Compound, Space group, Case, Theory, Remark, Result
Hf1 O2, "Pca21, orthorhombic", "complex formed by aluminum replacing hafnium and nitrogen replacing oxygen, charge +3, spin 1/2, on the O site with 3 Hf at a mean 2.10 Å, about C1 symmetry, nucleus: O with 1 N at 1.32 Å and 2 Hf at 2.16 to 2.52 Å, 1.32 Å from the atom with the most spin", HSE06, the electron may be partly the host's own, isotropic ¹⁷O HFCC -23.6 MHz; ¹⁷O anisotropic hfi parameter (A∥ − a)/2 -41.2 MHz; ¹⁷O quadrupole coupling constant -11.6 MHz; asymmetry of the EFG tensor 0.33; Voronoi atomic spin population ρ 0.225 electrons; spin-up minus spin-down s occupation in the atom's PAW sphere 0.004 electrons
β-Ga2O3, C2/m, "Al on Ga's site next to Fe on Ga's site, charge 0, spin 5/2, on the Ga site with 6 O at a mean 2.00 Å and the Ga site with 6 O at a mean 2.00 Å, about C1 symmetry, nucleus: O with 1 Ga at 1.84 Å, 1 Al at 1.89 Å and 1 Fe at 1.96 Å, 1.96 Å from the atom with the most spin", HSE06, -, isotropic ¹⁷O HFCC -12.9 MHz; ¹⁷O anisotropic hfi parameter (A∥ − a)/2 -2.60 MHz; ¹⁷O quadrupole coupling constant 3.96 MHz; asymmetry of the EFG tensor 0.86; Voronoi atomic spin population ρ 0.139 electrons; spin-up minus spin-down s occupation in the atom's PAW sphere 0.008 electrons
hafnon (HfSiO4), -, "complex formed by aluminum replacing silicon and silicon on the hafnium site, charge 0, spin 1/2, about C1 symmetry, nucleus: O with 1 Si at 1.64 Å and 1 Hf at 2.12 Å, 2.18 Å from the atom with the most spin", HSE06, "a lower, rearranged state exists", isotropic ¹⁷O HFCC -88.9 MHz; ¹⁷O anisotropic hfi parameter (A∥ − a)/2 -71.6 MHz; ¹⁷O quadrupole coupling constant 6.89 MHz; asymmetry of the EFG tensor 0.79; Voronoi atomic spin population ρ 0.435 electrons; spin-up minus spin-down s occupation in the atom's PAW sphere 0.014 electrons
HfZrO4, Pc, "Al on Zr's site next to Ga on Hf's site, polar orthorhombic phase, Hf and Zr in alternate (001) planes, charge -1, spin 1/2, about C1 symmetry, nucleus: O with 1 Al at 1.95 Å and 1 Zr at 2.42 Å, with the most spin", r2SCAN on HSE06 geometries, this charge is never the stable one; in a test radical the isotropic part was over 25% off the all-electron value, isotropic ¹⁷O HFCC -102 MHz; ¹⁷O anisotropic hfi parameter (A∥ − a)/2 -122 MHz
monoclinic ZrO2, -, "complex formed by nitrogen replacing oxygen and nitrogen replacing oxygen, charge -1, spin 1/2, on the O site with 4 Zr at a mean 2.21 Å and the O site with 4 Zr at a mean 2.21 Å, about Ci symmetry, nucleus: O with 4 Zr at 2.15 to 2.26 Å, 2.73 Å from the atom with the most spin, mean of 2 alike", r2SCAN on HSE06 geometries, this charge is never the stable one; in a test radical the isotropic part was over 25% off the all-electron value, isotropic ¹⁷O HFCC -1.07 MHz; ¹⁷O anisotropic hfi parameter (A∥ − a)/2 -1.33 MHz
alpha-Al2O3, -, "complex formed by carbon replacing aluminum and lanthanum replacing aluminum, charge -2, spin 1/2, about C1 symmetry, nucleus: O with 1 C at 1.41 Å, 2 Al at 1.87 to 1.91 Å and 1 La at 2.19 Å, 1.41 Å from the atom with the most spin", HSE06, -, isotropic ¹⁷O HFCC -10.5 MHz; ¹⁷O anisotropic hfi parameter (A∥ − a)/2 -9.82 MHz; ¹⁷O quadrupole coupling constant -7.31 MHz; asymmetry of the EFG tensor 0.62; Voronoi atomic spin population ρ 0.057 electrons; spin-up minus spin-down s occupation in the atom's PAW sphere 0.001 electrons
rutile TiO2, "P42/mnm, tetragonal", "complex formed by aluminum replacing titanium and magnesium replacing titanium, charge 0, spin 1/2, about C1 symmetry, nucleus: O with 1 O at 1.33 Å, 1 Al at 2.04 Å and 1 Ti at 2.23 Å, with the most spin", DD-PBE0 on HSE06 geometries, "a lower, rearranged state exists", isotropic ¹⁷O HFCC -32.9 MHz; ¹⁷O anisotropic hfi parameter (A∥ − a)/2 -80.7 MHz; ¹⁷O quadrupole coupling constant -14.2 MHz; Voronoi atomic spin population ρ 0.460 electrons
argutite (GeO2), -, "complex formed by antimony replacing germanium and a missing germanium atom, charge -2, spin 1/2, about C1 symmetry, nucleus: O with 2 Ge at 1.91 Å, with the most spin", HSE06, -, isotropic ¹⁷O HFCC -56.6 MHz; ¹⁷O anisotropic hfi parameter (A∥ − a)/2 -133 MHz; Voronoi atomic spin population ρ 0.880 electrons; spin-up minus spin-down s occupation in the atom's PAW sphere 0.014 electrons; atomic p spin population ρ_p (PAW sphere) 0.710 electrons
Mg1 O1, -, "complex formed by titanium replacing magnesium and a missing magnesium atom, charge -2, spin 1, about C2v symmetry, nucleus: O with 5 Mg at 1.98 to 2.05 Å, 3.65 Å from the atom with the most spin, mean of 2 alike", PBEsol on HSE06 geometries, -, isotropic ¹⁷O HFCC -0.82 MHz; ¹⁷O anisotropic hfi parameter (A∥ − a)/2 -0.22 MHz; ¹⁷O quadrupole coupling constant 1.43 MHz; Voronoi atomic spin population ρ 0.002 electrons